| Crystal | Theory | Interlayer binding energy [meV/Å^2] | d_interlayer [Å] | Interfacial dipole [eV] |
|---|---|---|---|---|
| ZrS₃/InSe bilayer | r2SCAN+rVV10 | 13.9 | 3.43 | -0.000714 |
| ZnPS₃/MoS₂ bilayer | r2SCAN+rVV10 | 16.0 | 3.41 | -0.0973 |
| CdCl₂/Mo₀.₅W₀.₅Te₂ bilayer | r2SCAN+rVV10 | 12.1 | 3.63 | -0.0461 |
| MgI₂/Mo₀.₅W₀.₅S₂ bilayer | r2SCAN+rVV10 | 12.4 | 3.70 | -0.0895 |